Q: What does MS2 give for TiSnTe4 (P3m1)?
A: The density of electronic states g(E) within roughly 0.2 eV on either side of the Fermi level is 0.475 states/eV per atom.